Computed values

| compound | symmetry | method | result |
|---|---|---|---|
| trigonal Cl₈Ge₅Te₆ | No. 147 | r²SCAN+rVV10 | density 3.88 g cm⁻³; E_hull (compound itself excluded from the hull) 86 meV atom⁻¹; cohesive energy Ec 2.96 eV/atom; electronic density of states at the Fermi level N(EF) 0.23 per eV per atom |
| cubic CoGaAs (cobalt gallium arsenide) | No. 216 | r2SCAN | density 7.66 g cm⁻³; E_hull (compound itself excluded from the hull) 180 meV atom⁻¹; cohesive energy Ec 3.60 eV/atom; electronic density of states at the Fermi level N(EF) 0.48 per eV per atom |
| MgAl4 | I4/mmm | r2SCAN | density 2.58 g cm⁻³; E_hull (compound itself excluded from the hull) 26 meV atom⁻¹; cohesive energy Ec 3.20 eV/atom; electronic density of states at the Fermi level N(EF) 0.38 per eV per atom |
| hexagonal CdSbScTe | No. 186 | r2SCAN | density 5.59 g cm⁻³; E_hull (compound itself excluded from the hull) 49 meV atom⁻¹; cohesive energy Ec 3.27 eV/atom |